{"compound": "AgCdAsO4", "space_group": "Fdd2", "method": "at 0 K, r²SCAN", "max. clamped EO coefficient rij [pm/V]": 0.76, "best-direction ratio of clamped n³r to the dielectric constant along the field [pm/V]": 0.53, "maximum clamped electro-optic figure of merit n³r [pm/V]": 5.8}
{"compound": "K3V5O14", "space_group": "P31m", "method": "at 0 K, r²SCAN", "max. clamped EO coefficient rij [pm/V]": 12.51, "n³r^S in the optimum orientation [pm/V]": 99.0, "max. n³r^S/ε (ε parallel to the field) [pm/V]": 4.34}